Simulation summary

Task: estimate the AM05 result for Ba5Ga5Si [No. 187].
Answer: electronic DOS in a window of about ±0.4 eV centered on the Fermi energy 0.432 states/eV per atom

Q: What does r²SCAN-L give for a neutral Cr monovacancy in TiCrN [No. 129] (24-atom cell) (remark: doubtful)?
A: The electronic DOS in a window of about ±0.4 eV centered on the Fermi energy is 0.480 states/eV per atom, the spin polarization near the Fermi level is -3.01 %, the total spin moment ms of the cell is 2.045 μB and the maximum local spin moment is 1.742 μB.

Q: What does HISS give for a Pt dopant on a Ta site in tantalum(IV) sulfide (TaS2) [No. 166] (25% Pt)?
A: The electronic DOS in a window of about ±0.4 eV centered on the Fermi energy is 0.313 states/eV per atom.

Task: estimate the vdW-DF2 result for Sc4CoAl3 [No. 123].
Answer: electronic DOS in a window of about ±0.4 eV centered on the Fermi energy 0.512 states/eV per atom, spin polarization near the Fermi level 9.53 % and maximum local spin moment 0.925 μB

Task: estimate the PBEsol result for neutral Ar at an interstitial site in FeZnSnO4 [No. 74] (28-atom cell).
Answer: electronic DOS in a window of about ±0.4 eV centered on the Fermi energy 0.184 states/eV per atom, spin polarization near the Fermi level -86.96 %, total spin moment ms of the cell 16.17 μB and maximum local spin moment 3.446 μB

Q: What does r²SCAN+rVV10 give for a Zn dopant on an Al site in MoRu3Al2 [No. 123] (1 in 8)?
A: The electronic DOS in a window of about ±0.4 eV centered on the Fermi energy is 0.630 states/eV per atom.

Task: estimate the mTASK result for an Ag dopant on a Sn site (10-fold site) in Pt2Sn3 [No. 194] (16.7% Ag).
Answer: electronic DOS in a window of about ±0.4 eV centered on the Fermi energy 0.297 states/eV per atom

Task: estimate the HSEsol result for ScAg5 [No. 123].
Answer: electronic DOS in a window of about ±0.4 eV centered on the Fermi energy 0.339 states/eV per atom

Q: What does r²SCAN give for HfPd2In [No. 123] (under +1.6% of biaxial strain in the (001) plane (on the ordered crystal's own axes))?
A: The electronic DOS in a window of about ±0.4 eV centered on the Fermi energy is 0.475 states/eV per atom.

Task: estimate the r²SCAN result for a neutral Zr monovacancy (11-fold site) in Zr5Zn2Sn [No. 69] (32-atom cell).
Answer: electronic DOS in a window of about ±0.4 eV centered on the Fermi energy 1.153 states/eV per atom

Q: What does LDA give for a Pb dopant on an Al site (next to 6 Al, 4 Ni and 4 Ru) in RuRhNiAl3 [No. 99] (16.7% Pb)?
A: The electronic DOS in a window of about ±0.4 eV centered on the Fermi energy is 0.365 states/eV per atom.

Q: What does PBEsol give for a neutral Ca-on-Mn antisite in BaCaMn2O5 [P4/mmm] (36-atom cell) (remark: not the ground state)?
A: The electronic DOS in a window of about ±0.4 eV centered on the Fermi energy is 0.227 states/eV per atom, the spin polarization near the Fermi level is 28.00 %, the total spin moment ms of the cell is 26.75 μB and the maximum local spin moment is 3.245 μB.

Q: What does LDA give for a neutral Cr monovacancy (14-fold site) in Mo4Cr5 [No. 139] (27-atom cell)?
A: The electronic DOS in a window of about ±0.4 eV centered on the Fermi energy is 0.832 states/eV per atom.

Task: estimate the OFR2 result for MgPt3 [No. 65].
Answer: electronic DOS in a window of about ±0.4 eV centered on the Fermi energy 0.665 states/eV per atom

Task: estimate the PBEsol result for V2MoSi [No. 131] (remark: doubtful: the average over energy may be far from the value at the Fermi level itself, and can even change the other way).
Answer: electronic DOS in a window of about ±0.4 eV centered on the Fermi energy 0.795 states/eV per atom

Q: What does r²SCAN+SOC give for a neutral Bi monovacancy in PtBi2Se [No. 166] (28-atom cell)?
A: The electronic DOS in a window of about ±0.4 eV centered on the Fermi energy is 0.469 states/eV per atom.